Calculated properties

indium gallium zinc oxide (P2/m), hafnium-on-indium substitution paired with an oxygen self-interstitial, row-ordered Ga/Zn, charge state +1, at the In site coordinated by 6 O (2.17–2.23 Å) and the O site coordinated by 1 Ga (1.94 Å) and 3 In (2.21–2.23 Å) by DFT (r2SCAN) (remark: such values missed their lab check, which had only other elements) -> initial-state Ga 2p core-level binding energy shift relative to the pristine crystal for an atom 3.0 Å from the defect center 0.25 eV, In 3d binding-energy shift from the defect-free crystal in the initial-state approximation (average of 2 atoms 3.1 Å from the defect center) 0.18 eV, initial-state Zn 2p core-level binding energy shift relative to the pristine crystal for an atom 3.2 Å from the defect center 0.25 eV, Zn 2p binding-energy shift from the defect-free crystal in the initial-state approximation (average of 2 atoms 3.9 Å from the defect center) 0.40 eV, initial-state Ga 2p core-level binding energy shift relative to the pristine crystal for an atom 6.3 Å from the defect center 0.55 eV
Ni2Si (Pnma), free-standing 0.35 nm thick (001) film, 6 atomic layers, both faces Ni-terminated and cut 0.64 Å above the next Si layer by DFT (r2SCAN) -> geometry-optimised interlayer separation (layers 1 and 2 from the top) 0.328 Å, geometry-optimised interlayer separation (layers 2 and 3 from the top) 0.651 Å, geometry-optimised interlayer separation (layers 3 and 4 from the top) 0.503 Å
decomposition of adsorbed CH$_2$CC to adsorbed CH$_2$ and adsorbed C2 on the Mo(111) surface by optB88-vdW//rev-vdW-DF2 (remark: not checked against measurements) -> reaction energy relative to isolated adsorbed species, without coadsorbate interactions -0.04 eV
C$_2$H$_2$* → 2 CH* on Al/Ni-terminated NiAl(110) by rev-vdW-DF2 -> r‡(C–C), breaking bond 2.20 Å, magnitude of the imaginary frequency at the transition state in the rigid-slab approximation 157 cm-1, Bader charge on the adsorbate in the transition state (net) -2.32 e, ZPE correction to the forward barrier -0.09 eV
C migration (inward) at tetragonal WSi$_2$(112) (Si termination), 1.2 C atoms/nm², from the lowest-energy site within 2.15 Å below the surface to the lowest-energy site at a depth of 2.15–4.3 Å by RPBE + harmonic transition-state theory on rescaled rev-vdW-DF2 geometries and vibrations (remark: not checked against measurements; the saddle leads to a state with a displaced host atom) -> rate constant at 200 °C expressed as log₁₀(k/s⁻¹) -3.9, rate constant at 300 °C expressed as log₁₀(k/s⁻¹) -0.9, rate constant at 400 °C expressed as log₁₀(k/s⁻¹) 1.2
Ir(111) slab with a single Nb-for-Ir substitution at 4.4 Å depth by RPBE on rescaled rev-vdW-DF2 geometries (remark: the same calculation in rev-vdW-DF2 missed its lab check on pure metals) -> Nb_Ir defect formation energy with chemical potentials from solid Nb and solid Ir -2.03 eV
4H-carborundum (P6$_3$mc), interstitial rhodium, overall spin moment 2 μB when the defect charge is +1, 1 μB when it is 0, metastable arrangement when it is +1 by DFT (r2SCAN) (remark: a lower electronic state was found; the carrier changes its orbital on the way; such barriers missed their lab check, and real ones can be far lower) -> Marcus barrier for hole capture in charge state 0 0.00 eV
(01$\bar{1}$2) GaF$_3$ with one additional GaF$_3$ unit, reaction Ga(hfac)3* → Ga(hfac)3(g) at the added Ga atom (originally bonded to 6 F), 2.01 nm² supercell by r2SCAN+rVV10 (remark: not checked against measurements; a state may be metastable) -> desorption energy of the etching product 2.65 eV
metallic silver (Fm$\bar{3}$m), intrinsic stacking fault (ISF) on (111), short supercell by DFT (r2SCAN) (remark: rough) -> excess volume per unit fault area, ΔV/A 0.04 Å
the reaction chain-C6* → 2 CCC* on Ru(0001), chain-C6: a chain of bare carbon atoms by rev-vdW-DF2 (remark: not checked against measurements) -> reaction energy relative to isolated adsorbed species, without coadsorbate interactions -0.41 eV
elementary step Al(CH$_3$)$_3$Br* + * → Al(CH$_3$)$_2$Br* + CH$_3$* on Al-terminated Al$_3$Ta(110) by harmonic transition-state theory on optB88-vdW//rev-vdW-DF2 (remark: the same calculation in rev-vdW-DF2 missed its lab check on barriers) -> log10 of the forward rate constant in s⁻¹ at 200 °C 8.6, log10 of the forward rate constant in s⁻¹ at 300 °C 9.3, log10 of the forward rate constant in s⁻¹ at 400 °C 9.8, log10 of the reverse rate coefficient in s⁻¹ per surface site at 300 °C, for unit coverages of the reacting species 5.3
AlH(CH$_3$)$_2$ adsorbed on IrAl(110) exposing both Al and Ir atoms by r2SCAN+rVV10//rev-vdW-DF2 (remark: the same calculation in rev-vdW-DF2 missed its lab check on binding energies; a bond is so stretched that an adsorbate may be little more than its pieces) -> Gibbs free energy change on adsorption (harmonic) at 200 °C and 10 Pa -1.94 eV, Gibbs free energy change on adsorption (harmonic) at 300 °C and 10 Pa -1.68 eV, Gibbs free energy change on adsorption (harmonic) at 400 °C and 10 Pa -1.43 eV